First-principles data

HSE06 predicts that a vacant Si site near the boundary between Si2N2O and a Si(001) substrate (9.0 Å into Si from interface 2, 4-fold Si-coordinated site) (remark: one site in one model; the defect moves or rebonds away from this site; a broken-symmetry spin state; this method missed its lab check) has an effective electron correlation energy, U_eff, of the defect in charge state -1 of 0.30 eV.
ωB97M-V//ωB97X-D3(BJ) predicts that the gas-phase silylation GaF3 + SiHCl3 → Ga(SiCl3)F2 + HF has a κ_Eckart (highest TS, 100 °C) of 2.2, a κ_Eckart (highest TS, 200 °C) of 1.6, a κ_Eckart (highest TS, 300 °C) of 1.4 and a κ_Eckart (highest TS, 400 °C) of 1.3.
collision-limit rate theory on ωB97M-V//ωB97X-D3(BJ) gives the gas-phase insertion ScBr3 + SiF2 → Sc(SiBrF2)Br2 (remark: this method missed its lab check on rates; no saddle was found, and the real rate may be far lower; a species has a lower isomer; one step's saddle wasn't found in DFT; may be far slower at low pressure; the bond is only partly broken in the product) a common logarithm of an upper bound on the second-order rate coefficient in cm³ molecule⁻¹ s⁻¹ at 100 °C in the infinite-pressure limit of -9.5, a common logarithm of an upper bound on the second-order rate coefficient in cm³ molecule⁻¹ s⁻¹ at 200 °C in the infinite-pressure limit of -9.5, a common logarithm of an upper bound on the second-order rate coefficient in cm³ molecule⁻¹ s⁻¹ at 300 °C in the infinite-pressure limit of -9.4 and a common logarithm of an upper bound on the second-order rate coefficient in cm³ molecule⁻¹ s⁻¹ at 400 °C in the infinite-pressure limit of -9.5.
RPBE//r2SCAN+rVV10 predicts that the reaction N-SiH2(NHtBu)* + NH2 → N-SiH2(NH2)* + NHtBu (ligand's substitution by a radical; following N-H* + SiH2(NHtBu)2 → N-SiH2(NHtBu)* + tBuNH2; the grafted Si is bonded to one NH of the surface) on β-Si3N4(0001) with mixed NH2 (6.0 per nm²) and NH (6.0 per nm²) termination (1.50 nm² surface cell) (remark: not checked against measurements; a barrierless path may exist) has an E_act, greatest rise from an energy minimum to a first-order saddle point of 0.04 eV, a ΔETS with reactants at infinite separation as reference of 0.17 eV, a reverse barrier (largest rise from a minimum to a saddle) of 0.52 eV and an Ea,overall incl. desorption (largest energy increase from any state to a later one) of 0.17 eV.
HSE06 gives vacant O site near the boundary between non-crystalline La2O3 and non-crystalline SiO2 (z = 2.4 Å into a-La2O3 (z = 0 at interface 1), bonding neighbors: 3 La) (remark: one site in one model; this method missed its lab check) an effective electron correlation energy, U_eff, of the defect in charge state 0 of 0.45 eV.
HSE06-D3(BJ)//r2SCAN+rVV10 gives the reaction Al(CO)* + CO(g) → Al(CO)2* at a top Al atom (originally bonded to 5 F) on α-AlF3(11-20) (1.39 nm² cell) (remark: not checked against measurements; a state may be metastable) a reaction energy of the ligand's uptake of 0.20 eV.
r²SCAN predicts that an O atom (bonded to 1 In and 2 Zn; 3.04 Å from the defect) at interstitial H (charge +1; as a hydroxyl; nearest metals In at 2.6 Å, In at 2.6 Å, In at 2.6 Å, Ga at 2.7 Å and In at 2.8 Å) in a-InGaZnO (In:Ga:Zn = 3:1:1) (remark: such values missed their lab check; a learned potential made the glass; includes a lasting rearrangement of the glass) has a ¹⁷O quadrupole coupling C_Q (eQV_zz/h) of 5.48 MHz and a ηQ of 0.15.
PBEsol on r2SCAN+rVV10 geometries predicts that a (0001)-cut slab of B4 (wurtzite, P63mc) ZnO with 7 cationic layers and vacuum on both sides (2×2 cell, with 2 × (OH⁻ added on the positive face and H⁺ added on the negative face), doped with 1 Ga for Zn and 1 N for O per 36 Å² cell, dopants in the middle layers) (remark: not checked against measurements; sensitive to the arrangement of H; its sign can depend on which middle layer the dopants took) has a doping-induced change in the vacuum level difference (positive polar surface minus negative polar surface) of -0.19 eV.
PBEsol on r2SCAN+rVV10 geometries gives a (100) superlattice of anatase TiO2 and ZrO2 (2 and 2 cation planes in turn, stress-free, space group P2/c, the ideal anatase cell's axes) (remark: this method missed its lab check) an a-axis high-frequency permittivity ε∞ of 5.63, a relative permittivity at optical frequencies for E ∥ b of 5.34 and an optical dielectric constant along the c axis of 5.16.
PBEsol predicts that Re transport along the Σ9 (114)[1-10] symmetric tilt GB in bcc Mo (remark: the same calculation in r2SCAN missed its lab check) has a segregation energy from the energetically most favorable site in bulk molybdenum (negative if exothermic) of -0.53 eV.
r²SCAN gives an O atom (bonded to 2 Ga; 3.21 Å from the defect) at interstitial H (charge +1; as a hydroxyl; nearest metals Ga at 2.4 Å, Ga at 2.7 Å, Ga at 3.1 Å, Ga at 3.3 Å and Ga at 3.3 Å) in Ga2O3 (amorphous) (remark: not checked against measurements; a learned potential made the glass; without the cell's charged background, about 0.2 eV higher per unit of positive charge; with the core hole its sign may differ) an O 1s binding energy shift without final-state effects, relative to the O average in the defect-free film of -1.05 eV and an O 1s binding energy shift in the initial-state approximation, relative to the same atom without the defect of 0.04 eV.
rev-vdW-DF2 predicts that Al(C2H5)2I adsorbed on η2-CuAl(001) terminated by Al and Cu (axes b < c < a) (remark: this method missed its lab check) has an adsorption energy E_ads (negative = bound) of -1.91 eV and a ΔEf [Al(s), CH4(g), HI(g), H2(g) reference] of -0.07 eV.
DD-PBE0 on HSE06 geometries predicts that Cl on O's site next to interstitial H in monoclinic ZrO2 (P21/c) (charge +1, spin 1/2, on the O site with 3 Zr at a mean 2.09 Å, about C1 symmetry, nucleus: O with 4 Zr at 2.14 to 2.27 Å, 2.2 Å from the atom with the most spin) (remark: this charge is never the stable one) has an isotropic ¹⁷O HFCC of 2.14 MHz, a ¹⁷O dipolar hyperfine coupling T (A∥ = a_iso + 2T) of -2.77 MHz, a quadrupolar coupling constant χ of oxygen-17 of -0.76 MHz and an atomic spin population (Voronoi partitioning) of 0.031 electrons.
r2SCAN+rVV10 predicts that the ligand transfer F* + AlCl(CH3)2 → Cl* + AlF(CH3)2, which hands Cl to a top Sn atom (originally bonded to 5 O and 1 F) on SnO2(110) (rutile, fluorinated, F coverage 9.3 nm⁻²) (1.29 nm² surface cell) (remark: a structure isn't fully relaxed; its electronic state is in doubt; other bonds change too; sensitive to the slab's thickness; the saddle covers only part of the step) has a transition-state Bader charge of the reacting Sn atom of 2.55 e, a transition-state Bader charge of the reacting F atom of -0.88 e, a transition-state Bader charge of the reacting Al atom of 2.42 e and a transition-state Bader charge of the reacting Cl atom of -0.67 e.
PBE0-D3(BJ)//ωB97X-D3(BJ) predicts that the gas-phase dissociative ionization e⁻ + CrCp(CO)2(NO) → CrCp(CO)(NO)⁺ + CO + 2 e⁻ (remark: not checked against measurements; the double hybrid and the other functionals disagree; a ground state's spin is unsure) has an Eth (thermochemical, 0 K) of 8.75 eV.
DD-PBE0 on HSE06 geometries gives Au on Si's site in 3C-SiC (F-43m) (3C polytype, charge -2, spin 1/2, about Cs symmetry, nucleus: Si with 4 C at 1.82 to 1.90 Å, 1.82 Å from the atom with the most spin) (remark: the isotropic part lacks core polarization) an A_iso(²⁹Si) of 13.1 MHz and a ²⁹Si anisotropic HFCC A_aniso (A∥ = A_iso + 2A_aniso) of 0.16 MHz.
ωB97X-D3(BJ) predicts that the transition state of the gas-phase abstraction Sn(CH3)4 + H → Sn(CH2)(CH3)3 + H2 (doublet path) has an imag. freq. (abs. value) of 1412 1/cm, an overall charge on the first reactant's atoms by Hirshfeld (stockholder) partitioning of 0.03 e and a spin density summed over the first reactant's atoms of 0.60.
ωB97M-V/SMD//B3LYP-D4 gives aqueous-phase scission of the tungsten–oxygen bond in WO2(OH)-OWO2OH (a molecular model for WO3) by the F⁻ ion (with 1 additional explicit H₂O, etchant 1 mol/L, path beginning with the incoming ligand binding to the metal) (remark: this method missed its lab check; in ωB97M-V/SMD it lies below a neighboring minimum, so is no barrier from that side; includes the metal's uptake of water; the metal may hold too few waters; with so few waters the separated reactants lie too high, so the etchant seems too reactive; forms with a further bridge, which can be much lower, were left out) a Gibbs energy of the second transition state relative to the separated reactants (W-O forms, W-O breaks and H transfer, 25 °C) of -64.2 kJ/mol.
optB88-vdW//rev-vdW-DF2 gives dissociation of adsorbed SiH2I2 into SiH2I* and I* on Si-terminated Mo3Si(110) bearing 3.0 CO per nm² (surface cell area 1.35 nm²) (remark: the same calculation in rev-vdW-DF2 missed its lab check on clean surfaces' barriers; an adsorbed state may be short-lived) a transition-state energy relative to the separately adsorbed products of 0.67 eV.
HSE06 (relaxed in HSE06) gives interstitial H in non-crystalline In-Si oxide of metal ratio In:Si = 14:1 (EF at CBM, ½H2 as reference state, 152-atom structure no. 2) (remark: a learned potential made the glass; not checked against measurements; includes a lasting rearrangement of the glass) a formation energy of a hydroxyl with two nearby trapped electrons at the most stable site in charge state -1 of 0.15 eV.
PBEsol on rescaled r2SCAN geometries gives a free-standing (001) nanofilm (thickness 2.83 nm) of tetragonal Os2Al3 (I4/mmm) (20 atomic planes, both surfaces ending in Al 1.26 Å above the adjacent Os plane as cut) (remark: not checked against measurements) an excess energy with respect to bulk at 0 K of 0.099 eV atom⁻¹ and an excess energy normalized by the nominal surface area at 0 K of 1.64 J m⁻².
r2SCAN+rVV10 gives an unsupported 6-cation-layer (100) slab cleaved from ferroelectric o-Hf0.5Zr0.5O2 (Pca21) (polarization along c, layer-ordered Hf/Zr, 1×2 surface cell, clean faces, 1 Ca on Hf sites and 1 O vacancy per 51 Å², dopants in the second cation layer on the side whose vacuum level was lower in the undoped film) (remark: not checked against measurements; includes a move of the O vacancy to the surface) an average change in bond vectors upon doping, cation layer 1 counted from the side whose vacuum level is higher before doping of 0.01 Å, an average change in bond vectors upon doping, cation layer 2 counted from the side whose vacuum level is higher before doping of 0.02 Å, an average change in bond vectors upon doping, cation layer 3 counted from the side whose vacuum level is higher before doping of 0.03 Å, an average change in bond vectors upon doping, cation layer 4 counted from the side whose vacuum level is higher before doping of 0.18 Å, an average change in bond vectors upon doping, cation layer 5 counted from the side whose vacuum level is higher before doping of 0.42 Å and an average change in bond vectors upon doping, cation layer 6 counted from the side whose vacuum level is higher before doping of 0.58 Å.
CCSD(T)//ωB97X-D3(BJ) gives the gas-phase dissociative electron attachment e⁻ + SiCl2(OSiMe3) → SiCl(OSiMe3) + Cl⁻ (remark: not checked against measurements) an Eth (thermochemical, 0 K) of -0.79 eV.
r²SCAN predicts that an In atom (bonded to 6 O; 3.85 Å from the defect) at an O vacancy holding one H (charge -1; as H on metal; the missing O was bonded to 2 In and 1 Zn; nearest metals In at 1.4 Å, In at 2.0 Å, Zn at 3.1 Å, Zn at 3.2 Å and In at 3.7 Å) in a-InZnO (In:Zn = 2:1) (remark: such values missed their lab check, which had only other elements; a learned potential made the glass; metals trap two of the electrons, and in HSE06 such forms are almost never as stable as charge +1; includes a lasting rearrangement of the glass) has a ¹¹⁵In nuclear quadrupole coupling constant (C_Q) of -101 MHz and a ηQ of 0.86.
r2SCAN+rVV10 predicts that the reaction Nb-O + CH3OH → Nb-OCH3 + H-O of one molecule with one Nb-O bond in amorphous phase of Nb2O5 (attack at the Nb of one NbO5 unit, 1.8 Å bond picked for low final-state energy, leaving O shared by 2 Nb with a bridging angle of 142°) (remark: a learned potential made the glass; other bonds change too; the attacked bond doesn't fully break) has a ZPE of the transition state minus that of the free gas and the empty glass of -0.03 eV and a ZPVE contribution to the reaction energy ΔEr (w.r.t. the gas-phase reactant and guest-free glass) of 0.10 eV.
r²SCAN predicts that C replacing Al in luzonite Ga3AlAs4 (P-43m) (chemically ordered alloy) has an unpaired electron number in the q = +1 state of 0.0, an unpaired electron number in the q = 0 state of 1, an unpaired electron number in the q = -1 state of 0.0 and a C site-projected magnetic moment inside the PAW augmentation sphere, defect charge 0 of 0.14 μB.
TASK gives V_Ga near the Al2O3/GaN(0001) interface (Ga-face GaN(0001)/Al2O3, interface no. 1, 3.4 Å on the GaN side) (remark: one site in one model; one charge is only metastable; the defect moves or rebonds away from this site; includes a wider rearrangement of the stack; the same calculation in HSE06 missed its lab check) a +4/+3 trap level above the GaN valence band edge of -0.14 eV.
binary-encounter-Bethe (BEB) theory on G0W0 levels//ωB97X-D3(BJ) gives gaseous GaH(AsH3) (name: (arsine)hydridogallium) (remark: not checked against measurements) an electron energy at the peak of the ionisation cross section of 57 eV.
LAK with a full core hole on r2SCAN geometries gives an O atom (of a hydroxyl; neighbours Ga at 1.83 Å (which has 4 O), Zn at 2.00 Å (4 O); H at 1.035 Å; 1.04 Å from the defect) at interstitial H (charge +1; as a hydroxyl; nearest metals Ga at 2.3 Å, Zn at 2.3 Å, Ga at 2.4 Å, Ga at 2.6 Å and Zn at 2.8 Å) in amorphous Ga-Zn oxide (Ga:Zn = 1:1) (1 eV broadening, energy scale calibrated to ZnO's measured peak) (remark: such values missed their lab check; a learned potential made the glass) a photon energy at which the O K-edge absorption cross section first reaches 0.25 Mb of 533.60 eV, an O K-edge absorption centroid position in the 528–548 eV window of 539.74 eV and an oxygen K-shell absorption peak energy Ep (only peak) of 540.3 eV.
LAK on r2SCAN geometries gives an O atom (bonded to 1 In and 2 Ga at 1.85 to 2.11 Å) in a-InGaO (In:Ga = 2:1) (pristine structure from quench run 5) (remark: such values missed their lab check; a learned potential made the glass) a ¹⁷O quadrupole coupling C_Q (eQV_zz/h) of 5.05 MHz.
HSE06 gives Ca on Ga's site next to S on N's site in wurtzite GaN (P63mc) (charge +1, spin 1/2, about Cs symmetry, nucleus: Ga with 4 N at 1.92 to 1.95 Å, 1.95 Å from the atom with the most spin, mean of 2 alike) (remark: the isotropic part lacks core polarization) a gallium-69 hyperfine parameter along the principal axis of weakest coupling of -95.3 MHz, a ⁶⁹Ga A-tensor eigenvalue of intermediate magnitude of -97.8 MHz and a largest-magnitude principal value of the ⁶⁹Ga hyperfine tensor of -99.9 MHz.
r2SCAN+rVV10 predicts that the IrO2/o-Hf0.5Zr0.5O2/IrO2 stack in short circuit ((001)-oriented Pca2_1 film, O-terminated (100) electrodes) (8 cation planes thick, ordered alloy, rutile IrO2 strained to fit the film, abrupt single-domain model, polarization counted from cubic fluorite, with 1/2 O added for each outermost cation at its top interface, polarized toward the top interface, reached by spontaneous reversal from the opposite polarity, at the interface that the polarization points toward) (remark: not checked against measurements; the film reconstructed here) has a distance along the interface normal from the film's last cations to the 1st electrode layer of 1.90 Å, a buckling of the first electrode layer of 0.43 Å, a total Bader charge in the interface-side half of the electrode slab of 0.20 e/nm², a mean Bader charge q_Bader of the film's outermost O of -1.04 e and a max. height of film O above the film's terminating cation layer of 1.29 Å.